DFT results

MgLa<sub>2</sub>SiO<sub>6</sub> (#148) (-3.6% biaxial strain in the (0001) plane) was studied in r2SCAN, where its cell volume per atom equals 10.5 Å^3/atom. Within HSE06, InAl<sub>2</sub>P<sub>2</sub>Sb (#44) is found to have a formation enthalpy of -0.43 eV per atom. Within rev-vdW-DF2, HfSn3S4Se2Te2 (Cm) (-1.6% biaxial strain in the (001) plane) is found to have a calculated energy gap of 0.00 eV. Mn<sub>2</sub>O<sub>3</sub> (manganic oxide) (#167) was studied in BEEF-vdW, where its calculated energy gap equals 0.00 eV. Experimentally, Mn2O3 (ζ, perovskite, P-1) has a band gap of 0.45 eV (direct). Within PET-MAD-S 1.6 (machine-learned potential), NaAuC2 (P4/mmm) (+2% biaxial strain in the (001) plane, other dimensions held) is found to have a strain energy E<sub>s</sub> of 2.866 meV per atom and an average of the two in-plane principal stresses (tension taken as positive) of 1.245 GPa. Within LAK, ordered Cs<sub>2.5</sub>K<sub>0.5</sub>Bi (#187) is found to have a calculated energy gap of 0.00 eV. Within TASK, KLaIn<sub>2</sub>Cl<sub>6</sub> (#146) is found to have a direction-averaged hole mass m<sub>h</sub> (harmonic mean) of 2.288 m_0. Within HSE06+D3(BJ), NbSeS (P-3m1) (P-3m1 order with 12% unlike pairs) (remark: doubtful: it includes the strain energy of another functional's geometry) is found to have a formation enthalpy of -1.05 eV per atom.